Calculations on Ag4BN2Cl (space group P4/mmm, No. 123) with optB88-vdW yield a formation enthalpy of 0.06 eV/atom.
With MACE-MPA-0 (machine-learned potential), we obtain for Fe6CoNi5 (space group P4/mmm, No. 123) a formation enthalpy of -0.03 eV/atom.
Calculations on Sc2AlN3 (space group Immm, No. 71) with GGA-PBE yield a formation enthalpy of -1.58 eV/atom.
Calculations on LaYTa2O8 (space group P2) with GGA-PBEsol (remark: doubtful: it includes the strain energy of another functional's geometry) yield a formation enthalpy of -3.28 eV/atom.
Calculations on ZnSiH6 (space group Imma, No. 74) with GGA-PBE yield a formation enthalpy of 0.19 eV/atom.
Calculations on Ba2SnAs2 (space group Cmc2_1, No. 36) with GGA-PBEsol yield a formation enthalpy of -0.92 eV/atom.
With DFT-LDA, we obtain for Ag5Bi3Sb4 (space group Pmm2) a formation enthalpy of 0.18 eV/atom.
Calculations on Li3AuB4C4 (space group P2/m, No. 10) with GGA-PBE yield a formation enthalpy of -0.23 eV/atom.
With DFT-LDA, we obtain for ordered Hf0.25Zr0.75N (space group P-3m1, No. 164) (P-3m1 order with 25% unlike pairs) (remark: doubtful: it includes the strain energy of another functional's geometry) a formation enthalpy of -2.38 eV/atom.
Calculations on Li4NbO4 (space group I4/m) with DFT-LDA (remark: doubtful: it includes the strain energy of another functional's geometry) yield a formation enthalpy of -2.40 eV/atom.
Calculations on HgMnF3 (space group Cmcm, No. 63) with PBE+U yield a formation enthalpy of -2.24 eV/atom.
Calculations on lead metastannate (PbSnO3) (space group P4mm, No. 99) with r²SCAN (remark: doubtful: it includes the strain energy of another functional's geometry) yield a formation enthalpy of -1.56 eV/atom.